{"formula": "Y2RuPd", "sg": "Fm-3m", "xc": "r2SCAN", "ΔE_f [eV per atom]": -0.6}
{"formula": "CaThSi3", "sg": "Cmcm", "xc": "r2SCAN+rVV10", "ΔE_f [eV per atom]": -0.6}